DFT results

- SbCu in P63/mmc: HSE06 density of states within about 0.2 eV of the Fermi level 0.314 states/eV per atom, mean Fermi velocity 8.875 10⁵ m/s
- orthorhombic Mg-Rh-Cu compound Mg3Rh2Cu in Cmmm: WC density of states within about 0.2 eV of the Fermi level 0.227 states/eV per atom
- orthorhombic zirconium silicide Zr5Si in Cmmm, keeping the Ta5Si lattice: r²SCAN density of states within about 0.2 eV of the Fermi level 1.107 states/eV per atom, Drude plasma energy (mean over directions) 4.664 eV, resistivity times mean free path, ρλ (mean over directions) 8.890 10⁻¹⁶ Ω m²
- cubic Sr-Au compound SrAu2 in Fd-3m: WC density of states within about 0.2 eV of the Fermi level 0.671 states/eV per atom
- hcp Pt in P6_3/mmc: BEEF-vdW (remark: doubtful) density of states within about 0.2 eV of the Fermi level 1.909 states/eV per atom
- tetragonal Mg-Sc-Pb compound Mg2ScPb in P4/mmm, keeping the Mg2ScSn lattice: GGA-PBEsol density of states within about 0.2 eV of the Fermi level 0.390 states/eV per atom, mean Fermi velocity 6.137 10⁵ m/s
- Ti2PtPd in Cmmm: HSE06 density of states within about 0.2 eV of the Fermi level 0.846 states/eV per atom, mean Fermi velocity 4.410 10⁵ m/s
- hexagonal Ti2GeN in P6_3/mmc: r²SCAN+SOC density of states within about 0.2 eV of the Fermi level 0.501 states/eV per atom
- rhombohedral gold indium tin antimonide AuIn2Sn2Sb in R-3m: GGA-PBEsol (remark: doubtful) density of states within about 0.2 eV of the Fermi level 0.398 states/eV per atom
- LiMn3S4F2 in P-3m1, -1% uniaxial strain along [11-20]: r²SCAN density of states within about 0.2 eV of the Fermi level 0.255 states/eV per atom, spin polarisation near the Fermi level 93.41 %, largest spin moment on one atom 4.157 μB
- tetragonal Ir-In compound IrIn6 in P4/mmm, (110) plane strained biaxially by -3%: OFR2 density of states within about 0.2 eV of the Fermi level 0.444 states/eV per atom
- orthorhombic Pb2GeSi7 in Imm2: WC density of states within about 0.2 eV of the Fermi level 0.084 states/eV per atom